Calculated properties

1. B at the Σ13 (510)[001] symmetric tilt grain boundary in bcc W, one solute atom per 0.77 nm²: DFT-PBEsol (remark: the same calculation in r2SCAN missed its lab check) segregation energy at the most stable site, relative to an interstitial site in bulk W (negative = favorable segregation) -4.68 eV